PET-OMAD-S+D3(BJ) (machine-learned potential) run on triclinic As5P3 (P1), P1 ordered phase, 42% dissimilar pairs finished: energy difference ΔE with respect to the P1 arrangement having 75% dissimilar-atom pairs = -11.69 meV per atom